Computed values

Calculations on Sc3Zr4Al (Immm, no. 71) with r²SCAN yield a dip position in the reflection spectrum of 690 nm and a reflectance at the dip minimum of 55 %.
Calculations on CaMg2Ru (Cmcm) with r²SCAN yield a dip position in the reflection spectrum of 660 nm and a reflectance at the dip minimum of 56 %.
Calculations on ZnSb (Imm2) with r2SCAN+rVV10 yield a dip position in the reflection spectrum of 440 nm and a reflectance at the dip minimum of 38 %.
With r²SCAN, we obtain for ZnAl8 (I4/mmm, no. 139) a dip position in the reflection spectrum of 700 nm and a reflectance at the dip minimum of 76 %.
Calculations on La3YAs4 (Cmmm) with r2SCAN+rVV10 yield a dip position in the reflection spectrum of 510 nm and a reflectance at the dip minimum of 32 %.
With r2SCAN+rVV10, we obtain for Y6PtTe3S2 (C2/m) a dip position in the reflection spectrum of 460 nm and a reflectance at the dip minimum of 23 %.
With r²SCAN, we obtain for Ba3Ta2O7 (I4/mmm, no. 139) a dip position in the reflection spectrum of 550 nm and a reflectance at the dip minimum of 3 %.
Calculations on Hf5Ru4Ag (P4/mmm, no. 123) with r²SCAN yield a dip position in the reflection spectrum of 440 nm and a reflectance at the dip minimum of 43 %.
With r²SCAN, we obtain for LaTcSiN (P4/nmm, no. 129) a dip position in the reflection spectrum of 530 nm and a reflectance at the dip minimum of 40 %.
Calculations on NaCuCoO4 (P2/m, no. 10) with r2SCAN+U yield a dip position in the reflection spectrum of 420 nm and a reflectance at the dip minimum of 18 %.
With r²SCAN, we obtain for Mg7Au2In (I4/mmm, no. 139) a dip position in the reflection spectrum of 720 nm and a reflectance at the dip minimum of 61 %.
Calculations on La2NiPdP2 (P-6m2, no. 187) with r²SCAN yield a dip position in the reflection spectrum of 440 nm and a reflectance at the dip minimum of 34 %.